amorphous Hf0.9Si0.1O2–Ga2AsP interface; dielectric-dependent PBE0 (remark: a learned potential made the glass; this method failed its lab check); theoretical Eg,ins: 6.479 eV
amorphous In0.8Nb0.2O1.7 on Si; dielectric-dependent PBE0 (remark: a learned potential made the glass; this method failed its lab check); theoretical Eg,ins: 3.499 eV
amorphous Zn0.6Y0.4O1.2–AlGaAs2 interface; dielectric-dependent PBE0 (remark: a learned potential made the glass; this method failed its lab check); theoretical Eg,ins: 4.193 eV
amorphous Ga2O3 on monolayer MoTe2; dielectric-dependent PBE0 (remark: a learned potential made the glass; this method failed its lab check); theoretical Eg,ins: 4.686 eV
amorphous Be0.6Ta0.4O1.6–GaN interface; dielectric-dependent PBE0 (remark: a learned potential made the glass); theoretical Eg,ins: 6.222 eV
amorphous Ba0.5Si0.5O0.91N0.39–GaN interface; dielectric-dependent PBE0 (remark: a learned potential made the glass); theoretical Eg,ins: 4.736 eV
amorphous BeMgO2–GaN interface; dielectric-dependent PBE0 (remark: a learned potential made the glass); theoretical Eg,ins: 6.920 eV
amorphous Tm0.7Al0.3O0.91N0.39–GaN interface; dielectric-dependent PBE0 (remark: a learned potential made the glass; 4f levels left out); theoretical Eg,ins: 4.202 eV
amorphous Si0.8B0.2O1.9–GaN interface; dielectric-dependent PBE0 (remark: a learned potential made the glass); theoretical Eg,ins: 10.119 eV
amorphous La2Ti2O7 on GaN; dielectric-dependent PBE0 (remark: a learned potential made the glass); theoretical Eg,ins: 5.089 eV
amorphous ZrO1.45N0.36–monolayer MoTe2 interface; dielectric-dependent PBE0 (remark: a learned potential made the glass; this method failed its lab check); theoretical Eg,ins: 4.139 eV
amorphous Al0.8Hf0.2O1.6–GaN interface; dielectric-dependent PBE0 (remark: a learned potential made the glass); theoretical Eg,ins: 7.077 eV
amorphous Hf0.6La0.4O1.54N0.17 on 4H-SiC; dielectric-dependent PBE0 (remark: a learned potential made the glass); theoretical Eg,ins: 4.841 eV
amorphous SiZrO4–GaN interface; dielectric-dependent PBE0 (remark: a learned potential made the glass); theoretical Eg,ins: 7.308 eV
amorphous Sn0.8Ga0.2O1.9–Si interface; dielectric-dependent PBE0 (remark: a learned potential made the glass; this method failed its lab check); theoretical Eg,ins: 3.061 eV
amorphous Mg1O0.86N0.1 on monolayer WS2; dielectric-dependent PBE0 (remark: a learned potential made the glass; this method failed its lab check); theoretical Eg,ins: 4.185 eV